{"compound": "MAX-phase Ti₂AlN", "system": "dilute Ge solute", "method": "r2SCAN", "remark": "it replaces Al", "ΔH_soln (at solute saturation) [eV]": 0.21, "solute relaxation volume [Å³ per solute atom]": -2.2}
{"compound": "η2-CuAl", "system": "dilute Te solute", "method": "r2SCAN", "remark": "it replaces Al", "ΔH_soln (at solute saturation) [eV]": 2.60, "solute relaxation volume [Å³ per solute atom]": 12.0}
{"compound": "tetragonal tin(II) oxide", "system": "dilute Y incorporated on the Sn sublattice", "method": "r2SCAN+rVV10", "ΔH_soln (at solute saturation) [eV]": 2.29, "solute relaxation volume [Å³ per solute atom]": -4.9, "strongest solute–vacancy binding energy among neighboring sites [eV]": 0.65}
{"compound": "Ta2Si", "space_group": "I4/mcm", "system": "dilute P solute", "method": "r2SCAN", "remark": "it replaces Si", "ΔH_soln (at solute saturation) [eV]": 0.43, "solute relaxation volume [Å³ per solute atom]": -2.0}
{"compound": "ThRu₂Si₂", "space_group": "#139", "system": "dilute As solute", "method": "r2SCAN", "remark": "it replaces Si", "ΔH_soln (at solute saturation) [eV]": -0.14, "solute relaxation volume [Å³ per solute atom]": 1.4}
{"compound": "TiSi2-type titanium digermanide", "system": "dilute Nb solute", "method": "r2SCAN", "remark": "it replaces Ti", "ΔH_soln (at solute saturation) [eV]": -0.11, "solute relaxation volume [Å³ per solute atom]": 1.0}
{"compound": "Zr₃Zn₃N", "space_group": "#227", "system": "dilute O incorporated on the N sublattice", "method": "r2SCAN", "ΔH_soln (at solute saturation) [eV]": 0.02, "solute relaxation volume [Å³ per solute atom]": 0.2}
{"compound": "SrPtIn", "space_group": "#62", "system": "dilute Cr solute", "method": "r2SCAN", "remark": "it replaces In", "ΔH_soln (at solute saturation) [eV]": 0.87, "solute relaxation volume [Å³ per solute atom]": -4.3, "impurity moment μ_imp [μ_B]": 3.8}
{"compound": "B2 ScAl", "space_group": "Pm-3m", "system": "dilute Cu solute", "method": "r2SCAN", "remark": "it replaces Al", "ΔH_soln (at solute saturation) [eV]": 0.19, "solute relaxation volume [Å³ per solute atom]": -2.4}
{"compound": "WFe₂ Laves phase", "system": "dilute Mn solute", "method": "r2SCAN", "remark": "it replaces W", "ΔH_soln (at solute saturation) [eV]": -0.16, "solute relaxation volume [Å³ per solute atom]": -1.0, "impurity moment μ_imp [μ_B]": 3.6}
{"compound": "HfMnSb₂", "space_group": "#164", "system": "dilute W solute", "method": "r2SCAN", "remark": "it replaces Mn", "ΔH_soln (at solute saturation) [eV]": 1.68, "solute relaxation volume [Å³ per solute atom]": -2.3, "impurity moment μ_imp [μ_B]": 1.2}
{"compound": "L10 MnIr", "space_group": "P4/mmm", "system": "dilute Bi solute", "method": "r2SCAN", "remark": "it replaces Ir", "ΔH_soln (at solute saturation) [eV]": 1.55, "solute relaxation volume [Å³ per solute atom]": 12.9}
{"compound": "La₃TiBi₅", "space_group": "#193", "system": "dilute Mn solute", "method": "r2SCAN+rVV10", "remark": "it replaces Ti", "ΔH_soln (at solute saturation) [eV]": 0.28, "solute relaxation volume [Å³ per solute atom]": 3.4, "impurity moment μ_imp [μ_B]": 4.2}
{"compound": "SrPdSn3", "space_group": "I4mm", "system": "dilute Si solute", "method": "r2SCAN", "remark": "it replaces Sn", "ΔH_soln (at solute saturation) [eV]": 0.23, "solute relaxation volume [Å³ per solute atom]": -13.9}
{"compound": "ThPtGa", "space_group": "#189", "system": "dilute Au solute", "method": "r2SCAN", "remark": "it replaces Ga", "ΔH_soln (at solute saturation) [eV]": -0.06, "solute relaxation volume [Å³ per solute atom]": 1.8}
{"compound": "Ni2HfSb", "space_group": "P63/mmc", "system": "dilute Pt solute", "method": "r2SCAN", "remark": "it replaces Ni", "ΔH_soln (at solute saturation) [eV]": 0.57, "solute relaxation volume [Å³ per solute atom]": 7.4}
{"compound": "BaIr₂Al₉", "space_group": "#191", "system": "dilute Ru solute", "method": "r2SCAN", "remark": "it replaces Ir", "ΔH_soln (at solute saturation) [eV]": 0.07, "solute relaxation volume [Å³ per solute atom]": -0.8}
{"compound": "epsilon-tantalum(III) nitride", "space_group": "#189", "system": "dilute vanadium incorporated on the Ta sublattice", "method": "r2SCAN", "ΔH_soln (at solute saturation) [eV]": 0.42, "solute relaxation volume [Å³ per solute atom]": -3.1}
{"compound": "CoRu₇", "space_group": "#187", "system": "dilute Hf solute", "method": "r2SCAN", "remark": "it replaces Ru", "ΔH_soln (at solute saturation) [eV]": 0.76, "solute relaxation volume [Å³ per solute atom]": 6.4}
{"compound": "BaMo₆S₈", "space_group": "#148", "system": "dilute Cu solute", "method": "r2SCAN", "remark": "it replaces Ba", "ΔH_soln (at solute saturation) [eV]": 1.45, "solute relaxation volume [Å³ per solute atom]": -4.7}
{"compound": "ZrCu₄Ag", "space_group": "#216", "system": "dilute Si solute", "method": "r2SCAN", "remark": "it replaces Cu", "ΔH_soln (at solute saturation) [eV]": 0.32, "solute relaxation volume [Å³ per solute atom]": 0.3}
{"compound": "NiPtZn₃Sn₂", "space_group": "#194", "system": "dilute Bi solute", "method": "r2SCAN", "remark": "it replaces Sn", "ΔH_soln (at solute saturation) [eV]": 0.60, "solute relaxation volume [Å³ per solute atom]": 5.4}
{"compound": "Nb2CS MAX phase", "space_group": "P63/mmc", "system": "dilute Al solute", "method": "r2SCAN", "remark": "it replaces S", "ΔH_soln (at solute saturation) [eV]": 1.32, "solute relaxation volume [Å³ per solute atom]": 1.9}
{"compound": "Nb₆Zn₇", "space_group": "#166", "system": "dilute Mn solute", "method": "r2SCAN", "remark": "it replaces Zn", "ΔH_soln (at solute saturation) [eV]": 0.14, "solute relaxation volume [Å³ per solute atom]": 1.3, "impurity moment μ_imp [μ_B]": 3.6}